DFT results

Pd6GeSb2 (P-62m) by r2SCAN → Drude plasma frequency 4.23 eV, rms Fermi velocity ⟨v_F²⟩^(1/2) 4.67 ×10⁵ m/s, ρ_0λ product 16.3 ×10⁻¹⁶ Ω m², lowest free-carrier plasma energy 4.16 eV, ω_p,max 4.36 eV, resistivity–mean free path product along the best axis 16.1 ×10⁻¹⁶ Ω m²
Ni8Sn2Ge (Immm, #71) by r2SCAN → Drude plasma frequency 4.17 eV, rms Fermi velocity ⟨v_F²⟩^(1/2) 3.91 ×10⁵ m/s, ρ_0λ product 11.8 ×10⁻¹⁶ Ω m², lowest free-carrier plasma energy 3.43 eV, ω_p,max 4.91 eV, resistivity–mean free path product along the best axis 8.50 ×10⁻¹⁶ Ω m²
Ca5Pd6P6 (Pmma, #51) by r2SCAN → Drude plasma frequency 3.16 eV, rms Fermi velocity ⟨v_F²⟩^(1/2) 4.80 ×10⁵ m/s, ρ_0λ product 26.3 ×10⁻¹⁶ Ω m², lowest free-carrier plasma energy 1.84 eV, ω_p,max 4.32 eV, resistivity–mean free path product along the best axis 14.6 ×10⁻¹⁶ Ω m²
Y6GeSi2Se3 (C2/m) by r2SCAN → Drude plasma frequency 2.03 eV, rms Fermi velocity ⟨v_F²⟩^(1/2) 5.36 ×10⁵ m/s, ρ_0λ product 66.6 ×10⁻¹⁶ Ω m², lowest free-carrier plasma energy 1.80 eV, ω_p,max 2.17 eV, resistivity–mean free path product along the best axis 58.7 ×10⁻¹⁶ Ω m²
PdVSe5 (Cmcm, #63) by r2SCAN+rVV10 → Drude plasma frequency 3.72 eV, rms Fermi velocity ⟨v_F²⟩^(1/2) 7.14 ×10⁵ m/s, ρ_0λ product 26.7 ×10⁻¹⁶ Ω m², lowest free-carrier plasma energy 0.61 eV, ω_p,max 4.80 eV, resistivity–mean free path product along the best axis 17.3 ×10⁻¹⁶ Ω m²
BiP5 (P21/m) by r2SCAN → Drude plasma frequency 0.54 eV, rms Fermi velocity ⟨v_F²⟩^(1/2) 3.13 ×10⁵ m/s, ρ_0λ product 555 ×10⁻¹⁶ Ω m², lowest free-carrier plasma energy 0.38 eV, ω_p,max 0.69 eV, resistivity–mean free path product along the best axis 365 ×10⁻¹⁶ Ω m²
Zr2AlGe (P21/m) by r2SCAN → Drude plasma frequency 3.58 eV, rms Fermi velocity ⟨v_F²⟩^(1/2) 4.66 ×10⁵ m/s, ρ_0λ product 18.3 ×10⁻¹⁶ Ω m², lowest free-carrier plasma energy 2.56 eV, ω_p,max 4.80 eV, resistivity–mean free path product along the best axis 10.2 ×10⁻¹⁶ Ω m²
NiMn3Am4O12 (P-1) by r2SCAN+U → Drude plasma frequency 0.22 eV, rms Fermi velocity ⟨v_F²⟩^(1/2) 1.10 ×10⁵ m/s, lowest free-carrier plasma energy 0.21 eV, ω_p,max 0.23 eV, degree of spin polarization of the current -48 %